r2SCAN+rVV10 predicts that the reaction O-H* + (O)2Zr(NEtMe)2* → (O)3Zr(NEtMe)* + HNEtMe (later ligand exchange; following O-H* + Zr(NEtMe)4 → O-Zr(NEtMe)3* + HNEtMe and then O-H* + O-Zr(NEtMe)3* → (O)2Zr(NEtMe)2* + HNEtMe; the grafted Zr is bonded to two O and one OH of the surface) on hydroxylated α-Al2O3 (0001) with a bridging OH density of 15.3 nm⁻² (calculated in a cell of 1.37 square nanometers) (remark: this method missed its lab check on barriers) has an activation barrier of 0.10 eV, a reverse barrier (from the adsorbed products) of 0.75 eV and an overall barrier (largest rise from any state to a later one, desorption included) of 0.86 eV.
DFT-PBEsol predicts that polar orthorhombic (Pca21) Hf0.5Zr0.5O2 with Sr on 3.12% of the cation sites and compensating vacancies on 1.56% of the O sites ((001) film at +1% biaxial strain, one quasi-random Zr16Hf15SrO63 cell, uniform polarization reversal through the tetragonal structure) (remark: not checked against measurements) has a switching barrier of 54.1 meV per formula unit, an energy of the reversed state relative to the start, with the dopants left in place of 22.9 meV per formula unit and a spontaneous polarization (half the charge switched along c) of 46.1 μC/cm².
r2SCAN+rVV10 gives a free-standing (001) film of 6 cation layers cut from monoclinic (P21/c) ZrO2 (2×1 cell, bare, doped with 1 Sr for Zr and 1 O vacancy per 54 Å² cell, dopants in the second cation layer) (remark: this method missed its lab check; the doped film is only metastable with the dopants in the middle) a segregation energy from the film's middle (negative if favorable) of -0.657 eV per Sr.
r2SCAN+rVV10 predicts that a Mo atom (bonded to 6 F) of intact adsorbed MoF6 on fluorinated (-111) face of monoclinic-phase HfO2 carrying 18.3 fluorine atoms per square nanometer (at a coverage of 0.76/nm²) (remark: the surface is metastable, as it has a lower form; a bond of the surface opens) has a shortest bond length Mo-F of 1.81 Å, a longest bond length Mo-F of 1.91 Å and a height above the adsorbate-free surface's top heavy atom of 1.9 Å.
LAK on r2SCAN geometries predicts that an H atom (neighbours In at 1.92 Å (which has 5 O), In at 2.03 Å (5 O); nearest O at 2.63 and 2.64 Å) at an O vacancy holding two H (charge +2; as one H on metal and a hydroxyl; the missing O was bonded to 3 In and 1 Zn; nearest metals In at 2.1 Å, In at 2.1 Å, Zn at 2.5 Å, In at 2.6 Å and Zn at 3.2 Å) in amorphous In-Ga-Zn oxide (In:Ga:Zn = 2:1:3) (remark: such values missed their lab check, which had only other elements; a learned potential made the glass) has a quadrupole coupling C_Q of ²H of 0.058 MHz and a field-gradient asymmetry η of 0.01.
harmonic transition-state theory on rev-vdW-DF2 gives the reaction TaH(NH3)Cp2* → Ta(NH3)Cp2* + H* on N-terminated ε-TaN(10-11) (remark: this method missed its lab check on barriers; the barrier may be far too high, as the path may not begin at the reactant's lowest pose) a log10 of the backward rate constant in s⁻¹ (300 °C, per site at unit coverages) of -1.2.
DFT-r2SCAN predicts that an In atom (bonded to 5 O and 1 H; to 5 O without the defect; 2.18 Å from the defect) at interstitial H (charge -1; as H on metal; nearest metals Zn at 1.6 Å, In at 2.2 Å, Zn at 2.4 Å, Zn at 3.1 Å and In at 3.3 Å) in a-In-Zn-O (cation ratio In:Zn = 1:2) (remark: such values missed their lab check, which had only other elements; a learned potential made the glass; usually not the lowest form at this charge) has a quadrupole coupling C_Q of ¹¹⁵In of 311 MHz and a field-gradient asymmetry η of 0.69.
DFT-HSE06 gives interstitial Fe in Al7BN8 (Cm) (an ordered alloy) (remark: a lower state may be missing; less sure for a partly filled d or f shell; a charge may not be stable; the host's gap may be too narrow; this method missed its lab check) a transition level above valence band (0/-1) of 4.14 eV, a transition level below conduction band (0/-1) of 0.91 eV, a transition level above valence band (-1/-2) of 4.31 eV and a transition level below conduction band (-1/-2) of 0.73 eV.
r2SCAN+rVV10 gives a surface Si atom (bonded to H and 2 Si, and to O of the adsorbate; 0.1 Å above the adsorbate-free surface's top heavy atom) beside intact adsorbed OH on H-terminated Si(100)-(2×1) (one H per dimer atom) (at a coverage of 0.85/nm²) (remark: a bond of the surface opens) a bond length Si-H of 1.50 Å, a shortest bond length Si-Si of 2.35 Å, a longest bond length Si-Si of 2.36 Å and a bond length Si-O (to the adsorbate) of 1.66 Å.
PBE0-D3(BJ)/SMD//B3LYP-D4 predicts that the aqueous cleavage of the Ge-Si bond of GeH3-SiH3 (a cluster model of SiGe) by acid hydrolysis with H3O⁺ (3 further explicit waters, etchant at 1 mol/L, direct path with no adduct) (remark: this method missed its lab check; the change with temperature is unreliable; ωB97M-V's barriers for Ge and SiGe are far above those from measured etch rates) has a log10 of the Eyring rate per bond in s⁻¹ (80 °C, 1 mol/L of etchant) of -17.4 and a log10 of the Eyring rate per bond in s⁻¹ (160 °C, 1 mol/L of etchant) of -13.3.
DFT-HSE06 gives Ga on As's site next to a vacancy of As in zinc-blende GaAs (F-43m) (charge +2, spin 1/2, about Cs symmetry, nucleus: As with 4 Ga at 2.43 to 2.46 Å, 4.02 Å from the atom with the most spin, mean of 2 alike) (remark: probably depends on the cell's size; the isotropic part lacks core polarization; in a test radical the isotropic part was over 25% off the all-electron value) a principal ⁷⁵As hyperfine value (smallest in size) of -3.74 MHz, a principal ⁷⁵As hyperfine value (middle in size) of -6.11 MHz and a principal ⁷⁵As hyperfine value (largest in size) of 23.1 MHz.
DFT-r2SCAN gives tetragonal TiO2 (titanium oxide) (P4_2/mnm, tetragonal) (rutile-type, [001] shear of (010) planes, otherwise stress-free) (remark: past the first instability in r2SCAN) a volume change (at 38.5% shear strain) of 3.9 %.
DFT-r2SCAN predicts that Ga diffusion via vacancies in cubic Rh-Al compound RhAl (Pm-3m, cubic) (Rh-site species + V_Rh pair, chemical-potential range cut off by elemental precipitation or spontaneous vacancies, stability against other compounds not imposed) (remark: this method missed its lab check; an upper bound; diffusion in real samples may be far faster) has an activation energy of diffusion with equilibrium vacancies (Rh-rich) of 5.08 eV and an activation energy of diffusion with equilibrium vacancies (Al-rich) of 3.30 eV.
PBEsol ΔSCF on r2SCAN+rVV10 geometries predicts that a C atom (bonded to 3 H and Si) of intact adsorbed SiMeCl3 on bare (111)-oriented rhodium surface (at a coverage of 1.01/nm²) (remark: not checked against measurements; at best metastable, as a reacted form is lower) has a core-level C 1s binding-energy shift (relative to C bonded to 3 H and Si in gaseous SiMeCl3, after adding the adsorbate-free surface's work function) of -1.18 eV.
PBEsol on r2SCAN geometries predicts that indium interstitial in amorphous WO3 (q = +3, E_F = E_g/2 above the VBM, average of the lowest-energy sites of all cells) (remark: not checked against measurements; a learned potential made the glass; the glass settled further in some cells) has a solution energy (against bulk In) of -4.23 eV and a solution energy (against a free In atom) of -6.96 eV.
TASK predicts that N added to a regular Si-Si bond near the interface of SiO2 on Si-strained Si0.5Ge0.5(001) (in the Si0.5Ge0.5, 1.6 Å away from interface 1) (remark: one site in one model; shallow levels aren't counted; the defect moves or rebonds away from this site; its rebonding leaves an atom further out short of a bond) has a stable charge with the Fermi level at the VBM of Si0.5Ge0.5 of 1 e and a stable charge with the Fermi level at the CBM of Si0.5Ge0.5 of -1 e.